{"compound": "monoclinic hafnium oxide", "space_group": "No. 14", "system": "carbon dopant on an oxygen site, on the O site with 4 Hf neighbours at a mean 2.20 Å, net spin 1 μB at charge -1 and 0 μB at charge -2", "method": "hybrid DFT (HSE06)", "remark": "one charge is never the lowest (negative U); the host also self-traps holes; from an extrapolated curve; such barriers missed their lab check, and real ones can be far lower", "height of the crossing point above the initial-state minimum in the configuration coordinate diagram, hole capture at q = -2 [eV]": 1.22}